Calculated properties

According to r2SCAN on r2SCAN+rVV10 geometries, a surface Ga atom (bonded to 3 N, and to O of the adsorbate; level with the adsorbate-free surface's top heavy atom) beside intact adsorbed O3 on clean (10-10)-oriented GaN surface (adsorption density 1.01 nm⁻²) (remark: at best metastable, as a reacted form is lower) has a ground-state q_Bader(Ga) of 1.68 e and an atoms-in-molecules (AIM) charge on Ga with the core vacancy present and its charge counted of 2.00 e.
At the r2SCAN on r2SCAN+rVV10 geometries level, a surface Ga atom (bonded to 3 As, and to O of the adsorbate; 0.6 Å below the adsorbate-free surface's top heavy atom) beside intact adsorbed acetic acid on clean (110)-oriented In0.5Ga0.5As surface (adsorption density 0.69 nm⁻²) (remark: the alloy is an ordered stand-in) shows a ground-state q_Bader(Ga) of 0.88 e and an atoms-in-molecules (AIM) charge on Ga with the core vacancy present and its charge counted of 0.84 e.
According to r²SCAN, an extra Ga atom in amorphous Ta50Si20N30 (relaxed from the largest voids, mean over sites) (remark: a learned potential made the glass) has a Bader charge of Ga at its equilibrium site of -0.25 e, a Bader volume of Ga at rest of 15.6 Å³, an on-site magnetic moment of gallium in its relaxed configuration of 0 Bohr magnetons and a minimum interatomic distance to Ga at its resting site of 2.30 Å.
According to r²SCAN, an added Ga atom in a-Ru50Zr50 (initial guess: largest voids, structure relaxed, mean across sites) (remark: a learned potential made the glass) has an atoms-in-molecules (AIM) charge on Ga at the saddle of the easiest diffusion jump of -0.64 e, a VB(Ga) at the TS of the lowest-Ea hop of 19.1 Å³, a local moment on the Ga atom at the top of the lowest migration barrier of 0 Bohr magnetons and a closest-atom distance from Ga at the transition state of the lowest-barrier diffusion hop of 2.45 Å.
At the r2SCAN on r2SCAN+rVV10 geometries level, a surface Ga atom (bonded to 3 O, and to F of the adsorbate; 0.1 Å above the adsorbate-free surface's top heavy atom) beside reacted WF6 (split into F5W (on Ga and O) and F (on Ga)) on bare (010) face of beta-Ga2O3 (adsorption density 0.73 nm⁻²) (remark: the surface is metastable, as it has a lower form; other products may be lower) shows a ground-state q_Bader(Ga) of 1.92 e and an atoms-in-molecules (AIM) charge on Ga with the core vacancy present and its charge counted of 2.33 e.
At the r²SCAN level, a gallium interstitial defect (Ga_i) in MoP (P-6m2) shows a Ga Bader charge of 0.16 e, a Ga site moment, m(Ga) of 0 Bohr magnetons, a defect relaxation volume of 16.7 Å³, a shortest gallium-phosphorus distance of 2.16 Å and a shortest gallium-molybdenum distance of 2.52 Å.
According to r²SCAN, Ga on Ta's site in amorphous Ta50N32O18 (mean over sites) (remark: a learned potential made the glass) has a net Bader charge of Ga of 0.22 e, a Bader atomic volume of Ga of 13.7 Å³, a m_Ga of 0 Bohr magnetons and a distance between Ga and the closest atom of 2.06 Å.
According to r²SCAN, Cu on Ga's site next to Ga on As's site in zinc-blende GaAs (F-43m) (charge -2) has a Bader effective charge of an individual Ga atom at a distance of 1.3 Å from the defect center of 0.11 e, an As Bader charge averaged over 3 atoms located 2.9 Å from the center of the defect of -0.61 e, a Ga Bader charge averaged over 3 atoms located 3.1 Å from the center of the defect of 0.44 e, a Ga Bader charge averaged over 3 atoms located 4.2 Å from the center of the defect of 0.65 e, a Ga Bader charge averaged over 3 atoms located 4.8 Å from the center of the defect of 0.65 e and an As Bader charge averaged over 3 atoms located 5.1 Å from the center of the defect of -0.67 e.